Ga4Al2PBi2Sb3 in P1; r²SCAN; computed energy gap 0.00 eV
hafnium tantalum molybdenum silicide Hf2TaMoSi2 in Pmc2_1, (110) facet, film 9.7 angstroms in thickness; HISS; computed energy gap 0.00 eV
(11-20) intermetallic MgTi5 surface in P-6m2, film 5.8 angstroms in thickness; HISS; computed energy gap 0.00 eV
(100) Co2CaSi2N surface in I4/mmm, film 3.7 angstroms in thickness; HSE; computed energy gap 0.00 eV
ZrMoO4 in Cmmm, (100) surface, 6.7 Å film; HSE (remark: doubtful); computed energy gap 1.06 eV
scandium nickel arsenide Sc2NiAs, thin (010)-oriented layer, about 9 Å thick, orientation given in the ordered crystal's axes, with gold in place of the outermost nickel; HSE; computed energy gap 0.00 eV
spinel tin nitride; SOGGA; computed energy gap 0.54 eV; vs experiment: band gap 1.55 eV (γ, spinel)
HfCu2Al in P63/mmc, (10-10) surface, 3.6 Å film; r²SCAN; computed energy gap 0.00 eV
SrSnS2 in P21/m, (010) surface, 4.1 Å film; GW (G0W0 from r2SCAN); computed energy gap 3.86 eV
(100) intermetallic CoNi surface in Pnma, film 8.5 angstroms in thickness; HSE03; computed energy gap 0.00 eV
(100) RhCs2F4Cl2 surface in I4/mmm, film 6.9 angstroms in thickness; HSE03; computed energy gap 2.00 eV
Rb4Cs4Te3Se in I4mm; r²SCAN; computed energy gap 2.20 eV
Ga2CuAsTe2, thin (100)-oriented layer, about 10 Å thick, orientation given in the ordered crystal's axes, with bismuth in place of the outermost arsenic; HSE (remark: doubtful); computed energy gap 0.36 eV
Ta4WMo5 in P4/mmm; WC; computed energy gap 0.00 eV
copper cadmium tin selenide (Cu2CdSnSe4) in Fmm2; B1WC; computed energy gap 0.58 eV; vs experiment: Cu2CdSnSe4 (stannite, I-42m): band gap 0.94 eV (300 K, direct, average or recommended value)
magnesium lanthanum germanide Mg3La4Ge in P4/mmm, (110) facet, film 8.3 angstroms in thickness; HSE; computed energy gap 0.00 eV
TiPd2 in C2/m; GGA-PBEsol (remark: doubtful: it relaxed to a cell whose proportions differ from the given one's by over 8%); computed energy gap 0.00 eV
magnesium silver gallium selenide Mg2AgGaSe4 in I-42m, (100) facet, film 6.0 angstroms in thickness; GGA-PBEsol; computed energy gap 1.38 eV
Hg3STe2 in Imm2; HSEsol; computed energy gap 0.00 eV
zirconium vanadium nitride Zr2VN2 in C2/m, (110) facet, film 8.2 angstroms in thickness; GGA-PBEsol; computed energy gap 0.00 eV
MnAl6 in Cmcm; TASK; computed energy gap 0.00 eV; vs experiment: band gap 0 eV (metallic, no gap)
Na4AgCl5 in R-3m; HSE12; computed energy gap 5.01 eV
(100) In2CuAsS2 surface in I-4m2, film 8.1 angstroms in thickness; rev-vdW-DF2; computed energy gap 0.27 eV
Ta2Nb in I4/mmm, (100) surface, 9.8 Å film; HSE; computed energy gap 0.00 eV